DFT results

Crystal & Space group & System & Method & Remark & Result \\
\hline
copper molybdate-III (010) surface & P1̄ & t_film = 14.5 Å & DFT-r2SCAN & not the ground state; doubtful: two programs disagree under PBEsol & largest spin moment on one atom 0.698 μB \\
rock salt gallium telluride & Fm3̄m & Cd_Ga center, on 1 of 16 sublattice sites & DFT-r2SCAN & - & lattice constant a 5.879 Å; mean distance from the doped site to its 6 nearest neighbours 2.980 Å; change in volume per atom 0.702 % \\